r²SCAN gives orthorhombic Ca3Ag2AuPSb2 in Amm2 (remark: doubtful: the cell and its end members may not have kept one structure) a ΔH_mix relative to Ca3Ag3PSb2 (P-62m) and Ca3Au3PSb2 (P-62m) of -1.890 meV per atom. PET-OMat-S (machine-learned potential) predicts that orthorhombic Ca3AgAu2PSb2 in Amm2 (remark: doubtful: the cell and its end members may not have kept one structure) has a ΔH_mix relative to Ca3Ag3PSb2 (P-62m) and Ca3Au3PSb2 (P-62m) of 0.496 meV per atom.